First-principles data

compound, symmetry, system, functional, remark, net spin on the atom (in its Voronoi cell) [electrons]
diamond cubic Si, Fd-3m, "interstitial F next to interstitial O, charge 0, spin 1/2, about Cs symmetry, nucleus: Si with 3 Si at 2.31 to 2.33 Å and 1 F at 2.40 Å, with the most spin", PBEsol on HSE06 geometries, this charge is never the stable one, 0.260
4H-SiC, -, "Vac_{C}–P_{Si}, 4H polytype, charge +2, spin 1/2, on the quasi-cubic site of C and the quasi-cubic site of Si, about C3v symmetry, nucleus: Si with 4 C at 1.87 to 1.93 Å, 3.05 Å from the atom with the most spin, mean of 3 alike", r2SCAN on HSE06 geometries, -, 0.019